Simulation summary

Formula  Space group  Method  ΔHf [eV per atom]
Ge3IrSc3  Pnma, orthorhombic  DFT-r2SCAN  -0.93
Ba5SrPt3  P2/m  DFT-r2SCAN  -0.72
NiAuSb2  P-3m1  DFT-r2SCAN  -0.14
Cs2Te5  Cmcm, orthorhombic  r2SCAN+rVV10  -0.69
As2CaCuO7  P2_1/c, monoclinic  DFT-r2SCAN  -1.71
CdCu3Fe4O12  Im-3, cubic  r2SCAN+U  -1.16
PS2Y3  Immm, orthorhombic  DFT-r2SCAN  -2.19
AgEuGdTe3  P2_1/m, monoclinic  r2SCAN+rVV10  -1.39
NaPuSr2Te4  P2/m, monoclinic  r2SCAN+rVV10  -1.67
In2LaRh  Cmcm, orthorhombic  DFT-r2SCAN  -0.77
Cu2SnZr  P6_3/mmc, hexagonal  DFT-r2SCAN  -0.31
LaCeBr6  Amm2  r2SCAN+rVV10  -2.23
Ca2MgPt3  R-3m, rhombohedral  DFT-r2SCAN  -0.97
Sc2AgGe2  P4/mbm  DFT-r2SCAN  -0.68
Co3Ga5  P-4n2, tetragonal  DFT-r2SCAN  -0.11
MgSc5Zr2  P-1, triclinic  DFT-r2SCAN  0.07
CuGaLaZn2  Imm2, orthorhombic  DFT-r2SCAN  -0.41
GeNb4Se8  P6_3/mmc, hexagonal  DFT-r2SCAN  -0.91
AlBaNi  P2_13, cubic  DFT-r2SCAN  -0.22
AlMg7  P-6m2, hexagonal  DFT-r2SCAN  0.01
I5InK4  R-3m, rhombohedral  r2SCAN+rVV10  -1.44
Fr2N2Br  C2/m  r2SCAN+rVV10  -0.91
Cs2O4Zn3  Ibam, orthorhombic  DFT-r2SCAN  -1.53
Ga4PdSr2Zn3  P-4m2, tetragonal  DFT-r2SCAN  -0.47